Calculated properties

crystal	symmetry	case	functional	remark	result
L21 AgAuZn2	-	at the r2SCAN equilibrium geometry	r²SCAN + SOC	-	Sharvin conductance per unit area through the (001) plane 0.861 ×10¹⁵ S/m²; Sharvin conductance per unit area through the (110) plane 0.848 ×10¹⁵ S/m²; Sharvin conductance per unit area through the (111) plane 0.878 ×10¹⁵ S/m²
yuanjiangite (AuSn)	-	at the r2SCAN equilibrium geometry	LAK	-	Sharvin conductance per unit area through the (0001) plane 0.683 ×10¹⁵ S/m²; Sharvin conductance per unit area through the (10-10) plane 0.689 ×10¹⁵ S/m²; Sharvin conductance per unit area through the (11-20) plane 0.700 ×10¹⁵ S/m²; Sharvin conductance per unit area through the (10-11) plane 0.665 ×10¹⁵ S/m²
φ-AgIn2	No. 140	at the r2SCAN equilibrium geometry	PBEsol	-	Sharvin conductance per unit area through the (001) plane 0.791 ×10¹⁵ S/m²; Sharvin conductance per unit area through the (100) plane 0.805 ×10¹⁵ S/m²; Sharvin conductance per unit area through the (110) plane 0.745 ×10¹⁵ S/m²; Sharvin conductance per unit area through the (101) plane 0.768 ×10¹⁵ S/m²; Sharvin conductance per unit area through the (111) plane 0.786 ×10¹⁵ S/m²
ZrIn3	No. 139	at the r2SCAN equilibrium geometry	r2SCAN	-	Sharvin conductance per unit area through the (001) plane 0.239 ×10¹⁵ S/m²; Sharvin conductance per unit area through the (100) plane 0.375 ×10¹⁵ S/m²; Sharvin conductance per unit area through the (110) plane 0.380 ×10¹⁵ S/m²; Sharvin conductance per unit area through the (101) plane 0.371 ×10¹⁵ S/m²; Sharvin conductance per unit area through the (111) plane 0.377 ×10¹⁵ S/m²
Hf2Ag	No. 139	at the r2SCAN equilibrium geometry	r²SCAN + SOC	-	Sharvin conductance per unit area through the (001) plane 0.301 ×10¹⁵ S/m²; Sharvin conductance per unit area through the (100) plane 0.373 ×10¹⁵ S/m²; Sharvin conductance per unit area through the (110) plane 0.374 ×10¹⁵ S/m²; Sharvin conductance per unit area through the (101) plane 0.366 ×10¹⁵ S/m²; Sharvin conductance per unit area through the (111) plane 0.372 ×10¹⁵ S/m²
Y3Au2	No. 127	at the r2SCAN equilibrium geometry	r2SCAN	-	Sharvin conductance per unit area through the (001) plane 0.344 ×10¹⁵ S/m²; Sharvin conductance per unit area through the (100) plane 0.296 ×10¹⁵ S/m²; Sharvin conductance per unit area through the (110) plane 0.279 ×10¹⁵ S/m²; Sharvin conductance per unit area through the (101) plane 0.344 ×10¹⁵ S/m²; Sharvin conductance per unit area through the (111) plane 0.338 ×10¹⁵ S/m²
hexagonal WC	No. 187	-	TASK	not checked against measurements	Sharvin conductance per unit area through the (0001) plane 0.215 ×10¹⁵ S/m²; Sharvin conductance per unit area through the (10-10) plane 0.255 ×10¹⁵ S/m²; Sharvin conductance per unit area through the (11-20) plane 0.255 ×10¹⁵ S/m²; Sharvin conductance per unit area through the (10-11) plane 0.258 ×10¹⁵ S/m²; direction-averaged specific Sharvin conductance 0.254 ×10¹⁵ S/m²
Li	Fm-3m	-	RPBE	not checked against measurements	Sharvin conductance per unit area through the (001) plane 0.749 ×10¹⁵ S/m²; Sharvin conductance per unit area through the (110) plane 0.795 ×10¹⁵ S/m²; Sharvin conductance per unit area through the (111) plane 0.779 ×10¹⁵ S/m²; direction-averaged specific Sharvin conductance 0.777 ×10¹⁵ S/m²